Simulation summary

crystal  space group  system  functional  remark  formation energy [eV]
monoclinic Sc₂Ga₂GeO₈  C2/m, No. 12  neutral native scandium interstitial, 26-atom host supercell, chemical potentials taken from the elemental phases  DFT (PBEsol)  -  -1.3
monoclinic Al₆PAs₃Sb₂  Pm, No. 6  neutral antimony monovacancy (site 1 of 2), 24-atom host supercell, chemical potentials taken from the elemental phases  r2SCAN meta-GGA  -  3.7
triclinic WAl₅  P1̄, No. 2  neutral aluminum monovacancy (next to 9 Al and 3 W), 36-atom supercell, W-rich conditions  DFT (PBEsol)  -  1.1
tetragonal Zr₄IrGa  P4/mcc, No. 124  neutral gallium monovacancy, 24-atom host supercell, chemical potentials taken from the elemental phases  PET-OMAD-S (machine-learned potential)  -  2.5
trigonal Ca₂Ni₃CuSi₂  P3m1, No. 156  neutral silicon-on-copper antisite defect, 32-atom host supercell, chemical potentials taken from the elemental phases  r2SCAN meta-GGA  doubtful  -0.4
tetragonal Be₂Zn₂STe₃  P4̄m2, No. 115  neutral tellurium monovacancy (next to 4 Zn), 32-atom host supercell, chemical potentials taken from the elemental phases  PET-OMAD-S (machine-learned potential)  -  2.8
orthorhombic MnFeAl₁₂  Amm2, No. 38  neutral aluminum monovacancy (next to 9 Al and 2 Mn), 28-atom host supercell, chemical potentials taken from the elemental phases  r2SCAN meta-GGA  doubtful: the cells may be in different spin or electronic states, so their differences needn't come from the stated change  1.5
tetragonal Ti₂Pd₂GaBi  I4̄2d, No. 122  neutral palladium-on-bismuth antisite defect, 24-atom host supercell, chemical potentials taken from the elemental phases  HSE06 hybrid DFT  doubtful: it includes the strain energy of another functional's geometry  2.2
cubic ZrCoCu₄  F4̄3m, No. 216  neutral cobalt monovacancy, 24-atom host supercell, chemical potentials taken from the elemental phases  DFT (PBEsol)  -  1.2
HfPtGe  Pnma  neutral H interstitial, 24-atom cell, from the pure elements  r²SCAN+D3(BJ)+SOC  -  0.6
rhombohedral Hf₂Ti₃Rh  R3̄m, No. 166  neutral titanium-on-hafnium antisite defect, 24-atom host supercell, chemical potentials taken from the elemental phases  optPBE-vdW  doubtful: it includes the strain energy of another functional's geometry  0.3
tetragonal Ti₂NbGe₂  P4/mbm, No. 127  neutral niobium monovacancy, 40-atom host supercell, chemical potentials taken from the elemental phases  r2SCAN meta-GGA  -  3.0